clean (100) facet of the cubic polymorph of TaN (distorted structure), surface Ta atom (bonded to 5 N, and to Cl of the adsorbate; 0.5 Å below the adsorbate-free surface's top heavy atom) beside reacted HCl (split into Cl (on Ta) and H (on Ta)), coverage 0.65 × 10¹⁴ cm⁻² | PBEsol ΔSCF on r2SCAN+rVV10 geometries (remark: its lab check passed, but had no case like this; the thin slab distorts; the surface is metastable, as it has a lower form; the slab is probably too thin, so it may be 0.4 eV off; other products may be lower) | core-level Ta 4f7/2 binding-energy shift (relative to the substrate's own line): 0.02 eV
diamond cubic silicon (Fd-3m), boron–gallium defect pair (BSi–GaSi), charge -1, spin 1/2, about C3v symmetry, nucleus: Si with 4 Si at 2.36 to 2.40 Å, 3.63 Å from the atom with the most spin, mean of 3 alike | HSE06 hybrid DFT (remark: probably depends on the cell's size; the isotropic part lacks core polarization) | principal ²⁹Si hyperfine value (smallest in size): -14.5 MHz | principal ²⁹Si hyperfine value (middle in size): -14.8 MHz | principal ²⁹Si hyperfine value (largest in size): -33.9 MHz
Hf<sub>3</sub>As<sub>2</sub> (Pnma), r²SCAN geometry, b < c < a setting | LAK + Boltzmann transport with a constant mean free path (remark: the same calculation in r2SCAN missed its lab check) | apparent carrier density from the size of the mean Hall coefficient at 295 K: 0.618 ×10²² cm⁻³ | Hall mobility at 295 K per nm of mean free path: 3.11 cm²/(V s)
OSG (SiCOH) with two methyl groups per three Si atoms (modeled as Si<sub>27</sub>C<sub>18</sub>O<sub>45</sub>H<sub>54</sub>), reaction Si-CH3 + HBr → Si-Br + CH4 of one molecule with one Si-CH3 bond, at a typical Si–C linkage of 1.85 Å, target Si bonded to 3 O and 1 C, leaving C to 3 H and 1 Si, with Si–C–X angles of 108°, 112° and 113° | transition-state theory on r2SCAN+rVV10 (remark: not checked against measurements; the glass is a bond-switching model; may be several orders of magnitude too high; a higher saddle may lie on the way; no tunnelling or back reaction) | log10 of the rate constant in s⁻¹ (once the molecule is beside the bond, 25 °C): -17.7 | log10 of the rate per bond in s⁻¹ (in equilibrium with the gas at 1 bar, 25 °C): -20.0
P21/c monoclinic phase of HfO<sub>2</sub> with Y dopants at 12.5% of cation sites and charge-neutralizing O vacancies at 3.12% of sites, σ = 0, single SQS configuration, Hf<sub>28</sub>Y<sub>4</sub>O<sub>62</sub> | GGA-PBEsol (remark: not checked against measurements) | mean optical permittivity: 4.81
vacancy-compensated Sr-doped HfO<sub>2</sub> in the antipolar Pbca structure, 3.12% Sr on cation sites, 1.56% V_O on O sites, polar-phase (111) in-plane lattice, ε<sub>∥</sub> = +1%, this phase in its lowest-energy epitaxial orientation, single quasirandom Hf<sub>31</sub>SrO<sub>63</sub> supercell | HSE06 on r2SCAN+rVV10 geometries (remark: not checked against measurements) | highest filled level relative to the polar Pca21 film's (aligned at the anions): -0.07 eV | lowest empty level relative to the polar Pca21 film's (aligned at the anions): 0.53 eV
amorphous SiO<sub>2</sub> with 4.1 OH/nm², reaction O-H* + PCl3 → O-PCl2* + HCl, supercell area of 1.45 nm² | ωB97M-V//r2SCAN+rVV10 with a CCSD(T) cluster correction (remark: r2SCAN+rVV10 missed its lab check on barriers; one patch of a glass that a learned potential made; the slab has a lower form) | transition-state energy (relative to the separated reactants): 1.02 eV
dissociative electron attachment to gas-phase NHCl yielding NH⁻ + Cl | CCSD(T)//ωB97X-D3(BJ) (remark: not checked against measurements) | thermochemical threshold energy at 0 K: 2.26 eV
AlH<sub>2</sub>F/Ir(111) adsorption system | r2SCAN+rVV10//rev-vdW-DF2 (remark: the same calculation in rev-vdW-DF2 missed its lab check on binding energies; a bond is so stretched that an adsorbate may be little more than its pieces) | harmonic free energy of adsorption at 10 Pa (200 °C): -3.41 eV | harmonic free energy of adsorption at 10 Pa (300 °C): -3.16 eV | harmonic free energy of adsorption at 10 Pa (400 °C): -2.91 eV
amorphous In-Ga-Zn oxide (In:Ga:Zn = 2:2:1), In atom (bonded to 6 O at 2.12 to 2.63 Å), defect-free, quenched sample 6 | LAK on r2SCAN geometries (remark: such values missed their lab check, which had only other elements; a learned potential made the glass; the sign means little, as η is near 1) | quadrupole coupling C_Q of ¹¹⁵In: 202 MHz
MoSi<sub>2</sub>(10-11) surface reaction (CH<sub>3</sub>)<sub>3</sub>CNH* → (CH<sub>3</sub>)<sub>3</sub>CN* + H* (hexagonal crystal structure, Si-terminated slab) | harmonic transition-state theory on r2SCAN+rVV10//rev-vdW-DF2 (remark: the same calculation in rev-vdW-DF2 missed its lab check on barriers) | log10 of the forward rate constant in s⁻¹ (200 °C): 3.3 | log10 of the forward rate constant in s⁻¹ (300 °C): 5.1 | log10 of the forward rate constant in s⁻¹ (400 °C): 6.4 | log10 of the backward rate constant in s⁻¹ (300 °C, per site at unit coverages): 4.4
the reaction Mo(NH2)F* → MoF* + NH2* on Mo/N-terminated β-Mo2N(001) | harmonic transition-state theory on r2SCAN+rVV10//rev-vdW-DF2 (remark: the same calculation in rev-vdW-DF2 missed its lab check on barriers) | log10 of the forward rate constant in s⁻¹ (200 °C): 2.8 | log10 of the forward rate constant in s⁻¹ (300 °C): 4.8 | log10 of the forward rate constant in s⁻¹ (400 °C): 6.2 | log10 of the backward rate constant in s⁻¹ (300 °C, per site at unit coverages): 9.1
isolated neutral Ar–As atom pair, lowest electronic state found, relative to the separated-atom limit | scalar-relativistic ωB97M-V (remark: not checked against measurements) | interaction energy (3 Å apart): 0.205 eV | interaction energy (3.25 Å apart): 0.079 eV | interaction energy (3.5 Å apart): 0.024 eV
low-density a-InGaZnO<sub>4</sub> (ρ = 5.24 g/cm³), O atom (bonded to 2 In and 1 Ga at 1.84 to 2.18 Å), defect-free quenched configuration #6 | LAK on r2SCAN geometries (remark: such values missed their lab check; a learned potential made the glass) | quadrupole coupling C_Q of ¹⁷O: 3.12 MHz
amorphous Si3N4 with 4.3 NH2 and 4.3 NH per nm², reaction N-H* + HfCl4 → N-HfCl3* + HCl at a full inhibitor layer of hexafluoroacetylacetone (enol) (bound by Hhfac + NH2* → C5HO2F6* + NH3; 1.7 per nm²), less one molecule per cell,, 1.16 nm² cell | r2SCAN+rVV10 (remark: an unconfirmed saddle; one patch of a glass that a learned potential made; the slab has a lower form) | Bader charge of the reacting H atom at the transition state: 0.33 e | Bader charge of the reacting Hf atom at the transition state: 2.49 e | Bader charge of the reacting Cl atom at the transition state: -0.32 e
polar orthorhombic (Pca21) Hf0.5Zr0.5O2 with Ti on 6.25% of the cation sites, clamped to the polar phase's (001) plane at +3% biaxial strain, in its own lowest orientation, one quasi-random Hf15Zr15Ti2O64 cell | r2SCAN+rVV10 (remark: not checked against measurements) | shortest edge of the pseudocubic cell: 4.947 Å | middle edge of the pseudocubic cell: 5.169 Å | longest edge of the pseudocubic cell: 5.400 Å
dissociative (e,2e) reaction of gas-phase SnFI<sub>2</sub> leading to atomic F and rearranged SnI<sub>2</sub>⁺ | B2GP-PLYP-D3(BJ)//ωB97X-D3(BJ) (remark: not checked against measurements) | thermochemical threshold energy at 0 K: 11.71 eV
the aqueous conversion of [RuF(OH)5]²⁻ (octahedral, triplet) to [RuF(OH)5]²⁻ (octahedral, singlet) | ωB97M-V/SMD//B3LYP-D4 with no outer waters (remark: not checked against measurements; a species may have a lower form) | standard Gibbs energy change at 25 °C: 65.1 kJ/mol
NiSi (MnP prototype), (011) twin boundary, F interstitial, site of lowest segregation energy, one solute atom per 0.66 nm² | r2SCAN meta-GGA | shortest F-Si distance from the solute: 1.63 Å | shortest F-Ni distance from the solute: 2.02 Å | Bader charge of the F solute: -0.92 e | Voronoi volume of the F solute: 12.1 Å³
a-InGaZnO (In:Ga:Zn = 2:1:3), H atom (neighbours Zn at 1.61 Å (which has 3 O), Zn at 1.74 Å (4 O), Zn at 1.88 Å (4 O); nearest O at 2.17 and 2.47 Å) at interstitial H (charge 0; as H on metal; nearest metals Zn at 1.6 Å, Zn at 1.7 Å, Zn at 1.9 Å, Zn at 3.2 Å and Zn at 3.2 Å) | LAK on r2SCAN geometries (remark: a learned potential made the glass; the structure isn't a minimum in HSE06; this form is never the stable one in HSE06) | isotropic ¹H hyperfine coupling: 431 MHz | principal ¹H hyperfine value (smallest in size): 429 MHz | principal ¹H hyperfine value (middle in size): 430 MHz | principal ¹H hyperfine value (largest in size): 434 MHz
Si3Ge (P-4m2) with Sn on 2.08% of the Si sites (7.5×10²⁰ cm⁻³), ordered alloy, periodic array of neutral dopants, site beside 2 Si and 2 Ge, at the undoped r2SCAN lattice, site symmetry mm2, no spin-orbit coupling | HSE06 on r2SCAN geometries (remark: this method missed its lab check; another form is close in energy, and other methods may prefer it) | calculated change in the band gap on doping (between the host-like band edges): -0.029 eV
clean m-ZrO<sub>2</sub>(-111), C atom (bonded to O and 2 C) of intact adsorbed hexafluoroacetylacetone (enol), coverage 0.75 × 10¹⁴ cm⁻² | r2SCAN+rVV10 (remark: at best metastable, as a reacted form is lower) | bond length C-O: 1.30 Å | shortest bond length C-C: 1.35 Å | longest bond length C-C: 1.52 Å | height above the adsorbate-free surface's top heavy atom: 1.7 Å
amorphous Al<sub>2</sub>O<sub>3</sub> with 7.2 OH groups/nm², C atom (bonded to 3 H and C; one of 3 alike) of intact adsorbed GaEt3, coverage 0.90 × 10¹⁴ cm⁻² | HSE06 ΔSCF on r2SCAN+rVV10 geometries (remark: its lab check passed, but had no case like this; one small patch, and a learned potential made the glass; the surface is metastable, as it has a lower form) | core-level C 1s binding energy (from the vacuum level of the adsorbate-free surface, calibrated to one measured line): 289.24 eV
dissociative (e,2e) reaction of gas-phase AsO<sub>2</sub>Br leading to neutral AsO<sub>2</sub> and the Br⁺ ion | PBE0-D3(BJ)//ωB97X-D3(BJ) (remark: not checked against measurements) | thermochemical threshold energy at 0 K: 13.87 eV
In-Zn-O in the amorphous phase (In:Zn at. ratio 1:3), In atom (bonded to 5 O and 1 H; to 5 O without the defect; 1.89 Å from the defect) at an O vacancy holding one H (charge -1; as H on metal; the missing O was bonded to 2 In and 2 Zn; nearest metals Zn at 1.8 Å, In at 2.0 Å, In at 2.3 Å, Zn at 2.4 Å and Zn at 3.3 Å) | HSE06 on r2SCAN geometries (remark: such values missed their lab check, which had only other elements; a learned potential made the glass; it may ionize in a larger cell; metals trap two of the electrons, and in HSE06 such forms are almost never as stable as charge +1) | quadrupole coupling C_Q of ¹¹⁵In: 158 MHz
a-InGaZnO (In:Ga:Zn = 5:1:3), O atom (bonded to 3 In and 1 Zn; 2.96 Å from the defect) at interstitial H (charge -1; as H on metal; nearest metals Zn at 1.7 Å, In at 1.9 Å, In at 2.9 Å, Zn at 3.1 Å and In at 3.5 Å) | LAK on r2SCAN geometries (remark: such values missed their lab check; a learned potential made the glass; usually not the lowest form at this charge; includes a lasting rearrangement of the glass) | quadrupole coupling C_Q of ¹⁷O: 1.59 MHz
Si2N2O (Cmc21), P on Si's site next to interstitial H, charge 0, C1 symmetry, local vibrational mode: the 4th highest of 4, mainly a stretch of N-P, in a phonon gap | r2SCAN meta-GGA (remark: its lab check passed, but had no case like this) | harmonic wavenumber: 846 cm-1
the first transition state in the aqueous cleavage of the Si-Cl bond of Si(OSiH3)(OH)2-Cl (a cluster model of SiO2 with leftover Cl) by HF, 3 further explicit waters, etchant at 1 mol/L, associative path; at this point: Si-F forms and 2 H transfers | B3LYP-D4/C-PCM | Si-Cl distance (bond to the leaving group): 2.130 Å | magnitude of the imaginary frequency: 213 cm-1 | Si-F distance (forming bond): 2.254 Å | angle between the forming bond and the bond to the leaving group: 176 degrees
pristine Co(0001), Al atom (in C4H10Al; bonded to 2 C, and to 3 Co of the surface) of reacted AlEt3 (split into C4H10Al (on Co) and C2H5 (on Co)), coverage 1.19 × 10¹⁴ cm⁻² | r2SCAN ΔSCF on r2SCAN+rVV10 geometries (remark: not checked against measurements; other products may be lower) | core-level Al 2p3/2 binding-energy shift (relative to Al bonded to 3 C in gaseous AlEt3, after adding the adsorbate-free surface's work function): -1.71 eV | initial-state part of the Al 2p3/2 shift (relative to Al bonded to 3 C in gaseous AlEt3, after adding the adsorbate-free surface's work function): 1.33 eV | final-state (screening) part of the Al 2p3/2 shift (relative to Al bonded to 3 C in gaseous AlEt3, after adding the adsorbate-free surface's work function): -3.04 eV
wurtzite zinc oxide (P6<sub>3</sub>mc), substitutional indium on the zinc site (InZn), +1 charge state, 1 × 10²⁰ defects per cm³, at 300 K within the relaxation time approximation, excluding scattering by free carriers | r2SCAN + T-matrix and Boltzmann transport (remark: this method missed its lab check on dopants that give free carriers; the defect's scattering is probably a little low) | phonon frequency (below which 50% of the heat is carried): 2.0 THz | phonon mean free path (below which 50% of the heat is carried): 89 nm
aqueous Si(OH)F<sub>2</sub>-OSiH<sub>3</sub> + NH<sub>3</sub> reaction (Si–O cleavage, SiO<sub>2</sub> cluster model), explicit solvation by 3 further H2O, 1 mol dm⁻³ etchant, by an associative mechanism | ωB97M-V/SMD//B3LYP-D4 (remark: this method missed its lab check) | electronic energy of the third intermediate relative to the separated reactants (adduct): -38.9 kJ/mol | electronic energy of the fourth transition state relative to the separated reactants (Si-O breaks): -30.5 kJ/mol | electronic energy of the product complex relative to the separated reactants: -58.4 kJ/mol
interstitial hydrogen near the interface between amorphous HfO<sub>2</sub> and the underlying amorphous Al<sub>2</sub>O<sub>3</sub>, 4.6 Å deep in the amorphous Al<sub>2</sub>O<sub>3</sub> measured from interface #2, number of bonds: 1 to O for charge +1 e, 2 to Al for charge -1 e | r2SCAN meta-GGA (remark: one site in one model; a metastable level in HSE06; the same calculation in HSE06 missed its lab check) | transition level above valence band of amorphous HfO2 (+1/0): 4.32 eV | transition level above valence band of amorphous HfO2 (0/-1): 1.58 eV